DFT results

r²SCAN run on ordered CdTe0.5S0.5 (space group Pmc21) finished: bulk modulus = 48 GPa